Calculated properties

## Sc2HfSe4 in Cmmm
r²SCAN results
dip position in the reflection spectrum: 640 nm
reflectance at the dip: 10 %

## triclinic C13H10FNO in #2
r2SCAN+rVV10 results
number of 2p electrons per carbon atom in filled states: 2.8
centre of gravity of the occupied C 2p states with respect to the top of the valence band: -4.85 eV
number of 1s electrons per hydrogen atom in filled states: 0.7
centre of gravity of the occupied H 1s states with respect to the top of the valence band: -6.01 eV
number of 2p electrons per oxygen atom in filled states: 4.7
centre of gravity of the occupied O 2p states with respect to the top of the valence band: -3.12 eV

## orthorhombic Ag2Pd2Ca5 in #64
r²SCAN results
Ca-3d N(EF) per eV per Ca atom: 0.46
Pd-4d N(EF) per eV per Pd atom: 0.098
Ag-4d N(EF) per eV per Ag atom: 0.020

## hexagonal Sn3VLa in #194, Mössbauer signal from 119Sn nuclei
r²SCAN results
Sn Mössbauer isomer shift with respect to CaSnO3 or SnO2: 1.98 mm/s
QS(Sn): -0.52 mm/s
Sn-site Vzz: 6.09 ×10²¹ V/m²
EFG asymmetry parameter η at the Sn site: 0.47

## cubic Pd2La2O7 in #227
HSE06 results
computed direct band gap: 2.53 eV
computed Eg (with SOC): 2.03 eV

## cubic CoTiLiSi in #216
r²SCAN results
density of states effective mass for electrons: 14 m₀
effective conduction band density of states (300 K): 1.3e+21 per cm³
splitting between the lowest and second-lowest conduction bands: 0.00 eV
effective mass of a hole (m*h): 1.5 m₀
density of states effective mass of holes: 6.1 m₀
NV (300 K): 3.8e+20 per cm³

## tetragonal Pd9ZrLa2 in #123
r²SCAN results
average atomic basin volume of lanthanum from Bader analysis: 18.0 Å³
average atomic basin volume of zirconium from Bader analysis: 12.7 Å³
average atomic basin volume of palladium from Bader analysis: 18.1 Å³

## cubic SnPdMgSc in #216
r²SCAN results
N(EF) including spin-orbit coupling: 0.36 per eV per atom

## monoclinic RbKO6 in #12
HSE06 results
maximum absolute local magnetic moment on O (atomic-sphere integration): 0.47 Bohr magnetons

## K3Np2PuS6 in C2/m
r2SCAN+rVV10 shifted to the HSE06 gap results
refractive index along the a axis at 589 nm: 2.25
refractive index at 589 nm for light polarized along b: 2.31
n(589 nm, E ⊥ ab): 2.25

## hedyphane (Ca2Pb3As3O12Cl)
r²SCAN results
Ca-site Vzz: -2.24 ×10²¹ V/m²
EFG asymmetry parameter η at the Ca site: 0.00
Ca NQCC (absolute value): 2.21 MHz
maximum calcium nuclear quadrupole resonance (NQR) frequency: 0.474 MHz
Pb-site Vzz: 14.8 ×10²¹ V/m²
EFG asymmetry parameter η at the Pb site: 0.93

## TiIr5 in Cmmm
r²SCAN results
ΔHf: -0.5 eV/atom

## tetragonal Al2CuIr2FeTi2 in #115
r²SCAN results
normalized volume derivative of the magnetic moment, (V/M)(dM/dV): 4.43
B: 185 GPa

## tetragonal Rh4Sr2Sb3As in #115
r²SCAN results
volume per atom: 21 Å³ per atom

## triclinic Al2MgTe3Se in #1
r2SCAN+rVV10 results
average atomic basin volume of magnesium from Bader analysis: 7.5 Å³
average atomic basin volume of aluminum from Bader analysis: 7.9 Å³
average atomic basin volume of tellurium from Bader analysis: 49.4 Å³
average atomic basin volume of selenium from Bader analysis: 41.6 Å³

## Ba2Ni2Cu in R-3m
r2SCAN+rVV10 results
average atomic basin volume of barium from Bader analysis: 44.2 Å³
average atomic basin volume of nickel from Bader analysis: 16.5 Å³
average atomic basin volume of copper from Bader analysis: 17.4 Å³